Simulation summary

chalcopyrite CdSiAs₂, temperature: 300, bands: hse06, doping: 18
functional: Boltzmann transport at a constant relaxation time (r²SCAN's bands fitted to HSE06's, without spin-orbit coupling)
n-type Seebeck coefficient S at 10¹⁸ cm⁻³ and 300 K (CRTA): -188 μV K⁻¹
mc* (electrons, n = 10¹⁸ cm⁻³, T = 300 K): 0.09 mₑ
Fermi surface complexity factor at an electron concentration of 10¹⁸ cm⁻³ and 300 K: 0.90
maximum n-type power factor at 300 K (τ = 10 fs): 1.1 μW/(cm K²)
maximum n-type power factor along the best axis at 300 K (τ = 10 fs): 1.2 μW/(cm K²)
best-to-worst-axis S²σ ratio at 300 K, at the electron concentration that maximises the best-axis S²σ: 1.1